Computed values

fluorinated bixbyite In₂O₃(111) with 3.4 F/nm², reaction In* + 3 F* + 3 Hacac(g) → In vacancy + In(acac)3(g) + 3 HF(g) at a top In atom (originally bonded to 3 O and 3 F), 1.78 nm² slab cell by rev-vdW-DF2//r2SCAN+rVV10 (remark: r2SCAN+rVV10 missed its lab check on which materials etch) => net reaction energy per atom removed 4.27 eV
(10-14) CoCl₂, reaction Co* + 2 Cl* + HCOOH(g) → Co vacancy + CoCl(HCOO)(g) + HCl(g) at a top Co atom (originally bonded to 5 Cl), 1.49 nm² slab cell by HSE06-D3(BJ)//r2SCAN+rVV10 (remark: r2SCAN+rVV10 missed its lab check on which materials etch) => net reaction energy per atom removed 3.27 eV
bulk NiCl2 (R-3m), etch reaction NiCl2(s) + 2 H2O(g) → Ni(OH)2(g) + 2 HCl(g) by rev-vdW-DF2//r2SCAN+rVV10 (remark: only r2SCAN+rVV10 has a lab check's verdict) => net reaction energy per atom removed 3.51 eV
(110) ZnF₂, reaction Zn* + 2 F* + 2 H(Me2amd)(g) → Zn vacancy + Zn(Me2amd)2(g) + 2 HF(g) (Me2amd = N,N'-dimethylacetamidinate) at a top Zn atom (originally bonded to 5 F), 1.65 nm² slab cell by rev-vdW-DF2//r2SCAN+rVV10 (remark: r2SCAN+rVV10 missed its lab check on which materials etch) => net reaction energy per atom removed 3.15 eV
GaF₃(01-12) carrying one additional GaF₃ formula unit, reaction Ga* + 3 F* + 3 Sn(acac)2(g) → Ga(acac)3(g) + 3 SnF(acac)(g) at the added Ga atom (originally bonded to 6 F), 2.01 nm² slab cell by ωB97M-V//r2SCAN+rVV10 (remark: r2SCAN+rVV10 missed its lab check on which materials etch) => net reaction energy per atom removed 0.98 eV
LaF₃ in its bulk form (P-3c1), etch reaction LaF3(s) + 2 HCl(g) → LaFCl2(g) + 2 HF(g) by HSE06-D3(BJ)//r2SCAN+rVV10 (remark: only r2SCAN+rVV10 has a lab check's verdict) => net reaction energy per atom removed 4.33 eV
MgCl2(10-14), reaction Mg* + 2 Cl* + 2 NH3(g) → Mg vacancy + MgCl2(NH3)2(g) at a top Mg atom (originally bonded to 5 Cl), 1.56 nm² cell by r2SCAN+rVV10 (remark: not checked against measurements) => net reaction energy per atom removed 0.94 eV
fluorinated bixbyite Y₂O₃(111) with 3.1 F/nm², reaction Y* + 3 F* + 3 CH4(g) → Y vacancy + Y(CH3)3(g) + 3 HF(g) at a top Y atom (originally bonded to 3 O and 3 F), 1.94 nm² slab cell by ωB97M-V//r2SCAN+rVV10 (remark: r2SCAN+rVV10 missed its lab check on which materials etch) => net reaction energy per atom removed 17.21 eV
HfF4(100), reaction Hf* + 4 F* + pyridine(g) → Hf vacancy + HfF4(py)(g) (py = pyridine) at a top Hf atom (originally bonded to 6 F), 1.52 nm² cell by rev-vdW-DF2//r2SCAN+rVV10 (remark: not checked against measurements) => net reaction energy per atom removed 1.63 eV
fluorinated wurtzite ZnO(10-10) with 11.9 F/nm², reaction Zn* + 2 F* + Hhfac(g) → Zn vacancy + ZnF(hfac)(g) + HF(g) at a top Zn atom (originally bonded to 4 F and 1 O), 1.34 nm² slab cell by r2SCAN+rVV10 (remark: this method missed its lab check on which materials etch; the surface is metastable, as it has a lower form) => net reaction energy per atom removed 2.25 eV
bare (010) surface of β-Ga₂O₃, reaction Ga* + 3 Hacac(g) → Ga vacancy holding 3 H + Ga(acac)3(g) at a top Ga atom (originally bonded to 3 O), 1.37 nm² slab cell by r2SCAN+rVV10 (remark: this method missed its lab check on which materials etch; the surface is metastable, as it has a lower form) => net reaction energy per atom removed -4.05 eV
Cu(111) with an adatom, reaction Cu* + 2 H(Me2amd)(g) → Cu(Me2amd)2(g) + H2(g) (Me2amd = N,N'-dimethylacetamidinate) at the added Cu atom (originally bonded to 3 Cu), 1.37 nm² slab cell by RPBE//r2SCAN+rVV10 (remark: not checked against measurements) => net reaction energy per atom removed 1.34 eV